| Compound | Symmetry | System | Theory | E$_{surf}$ [J/m2] |
|---|---|---|---|---|
| dicalcium cuprate(010) surface | Immm | 3.8 Å thick film | MACE-MPA-0 (machine-learned potential) | 0.98 |
| ordered Mg$_{0.75}$Zn$_{0.25}$O(110) surface | P4/mmm | 10.6 Å thick film | r²SCAN+D4 | 1.15 |